At the hybrid DFT (HSE06) level, Zn3MgO4 (Pm-3m, cubic) (remark: doubtful: it includes the strain energy of another functional's geometry) shows an alloy formation enthalpy from the Fm-3m parent compounds MgO and ZnO of -2.374 meV per atom.
According to DFT (r2SCAN), Mg3ZnO4 (Pm-3m) has an alloy formation enthalpy from the Fm-3m parent compounds MgO and ZnO of -3.335 meV per atom.
At the TPSS level, ZnMgO2 (P4/mmm, tetragonal) (remark: doubtful: it includes the strain energy of another functional's geometry) shows an alloy formation enthalpy from the Fm-3m parent compounds MgO and ZnO of -6.598 meV per atom.